Simulation summary

When Cs2LiGaCl6 (R-3m) is calculated with PBE+D3(BJ), the hole effective mass (harmonic mean over directions) is 1.647 mₑ.